Simulation summary

Cl-doped bcc Mo Σ75 (3 -4 0)/(2 -11 10) 52.2° asymmetric GB, most stable arrangement found, 1.34 solute atoms per nm²; PBEsol (remark: not checked against measurements; the solute changed the boundary's structure; a lower structure may exist); segregation energy from its most stable site in bulk Mo (negative if bound) (mean per solute atom) -2.58 eV